Computed values

formula  space group  case  method  remark  energy of formation [eV]
titanium nickel aluminum phosphide Ti2Ni2AlP  R3m  Va_Ti× center (4-fold site), 24-atom supercell, elemental reference states  PET-OMat-S (machine-learned potential)  -  2.98
indium gallium aluminum phosphide InGaAlP3  Imm2  Al_i× center, 30-atom supercell, elemental reference states  GGA-PBEsol  doubtful: it includes the strain energy of another functional's geometry  3.00
niobium tungsten molybdenum selenide NbWMo2Se8  Pmm2  Va_Mo× center (site 1 of 2), 24-atom supercell, elemental reference states  LAK  doubtful: it includes the strain energy of another functional's geometry  5.43
Ti-Ta-Nb-Ru compound Ti2TaNbRu4  P4/mmm  Ti_Nb× center, 32-atom supercell, elemental reference states  SevenNet-0 (machine-learned potential)  -  -1.30